PBEsol on HSE06 geometries run on baddeleyite (ZrO₂), Ga on the Zr site neighboring an O monovacancy, charge 0, spin 1/2, on the O site with 3 Zr at a mean 2.09 Å, about C1 symmetry, nucleus: Zr with 6 O at 2.04 to 2.26 Å, with the most spin (remark: hardly checked against measurements for such a metal; this charge is never the stable one; the orbital term is left out, and may be large; the isotropic part lacks core polarization) finished: axial ⁹¹Zr hyperfine coupling b (A∥ = a + 2b) = -12.1 MHz
r2SCAN on HSE06 geometries run on ZrHfO₄ (space group Pc), La on the Hf site neighboring an O monovacancy, polar orthorhombic phase, Hf and Zr in alternate (001) planes, charge 0, spin 1/2, on the O site with 2 Hf and 1 Zr at a mean 2.11 Å, about C1 symmetry, nucleus: Zr with 7 O at 2.04 to 2.27 Å, 3.53 Å from the atom with the most spin (remark: the isotropic part lacks core polarization; in a test radical the isotropic part was over 25% off the all-electron value) finished: axial ⁹¹Zr hyperfine coupling b (A∥ = a + 2b) = -0.67 MHz